We ran r2SCAN+rVV10 on Sr3Sb2 (P-3m1, #164) and found that its shortest Sr–Sb distance is 3.29 Å.

We ran r2SCAN on RuBi6O12 (P-1, #2) and found that its shortest Ru–O distance is 1.91 Å and its shortest Bi–O distance is 2.14 Å.

We ran r2SCAN on Pb2O3 (R-3, #148) and found that its shortest Pb–O distance is 2.18 Å.

When ZnIn2GeN4 (I-42m) is calculated with r2SCAN, the shortest Ge–N distance is 1.88 Å, the shortest Zn–N distance is 2.09 Å and the shortest In–N distance is 2.14 Å.

When NaKSO4 (P3m1, #156) is calculated with r2SCAN, the shortest S–O distance is 1.46 Å, the shortest Na–O distance is 2.29 Å and the shortest K–O distance is 2.56 Å.

We ran r2SCAN+U on Magnéli phase Ti9O17 and found that its shortest Ti–O distance is 1.81 Å.

We ran r2SCAN+rVV10 on tetragonal TlS (I4/mcm, #140) and found that its shortest Tl–S distance is 2.57 Å.

We ran r2SCAN on Sr3BO3As (P6_3/mmc, #194) and found that its shortest B–O distance is 1.38 Å, its shortest Sr–O distance is 2.53 Å and its shortest Sr–As distance is 3.25 Å.

We ran r2SCAN on VAs2 (C2/m, #12) and found that its minimum As–As interatomic distance is 2.45 Å and its shortest V–As distance is 2.53 Å.

We ran r2SCAN on CuSbF6 (Fm-3m) and found that its shortest Sb–F distance is 1.94 Å and its shortest Cu–F distance is 2.09 Å.

When SnCa2Br6 (P-31m, #162) is calculated with r2SCAN+rVV10, the shortest Ca–Br distance is 2.90 Å and the shortest Sn–Br distance is 2.98 Å.

We ran r2SCAN on Ba4Bi2O9 (P-1) and found that its shortest Bi–O distance is 2.02 Å and its shortest Ba–O distance is 2.52 Å.